Simulation summary

Crystal, Space group, System, Functional, Result
CaLa2Se4, I-42d, -, PET-MAD-S 1.6 (machine-learned potential), G_H 29.47 GPa; Young's modulus (Voigt–Reuss–Hill average) 74.94 GPa; stiffness matrix element C11 111.1 GPa; stiffness matrix element C12 24.47 GPa; stiffness matrix element C13 30.02 GPa; stiffness matrix element C33 101.4 GPa
W2SSe3, -, "2D slab, in-plane uniaxial ε = +3%, ⊥ shortest lattice translation, other dimensions kept constant", SCAN, orientationally averaged effective hole mass (harmonic average) 0.374 m0; E_strained − E_unstrained 10.82 meV per atom; uniaxial membrane stress (negative in compression) 3.740 N/m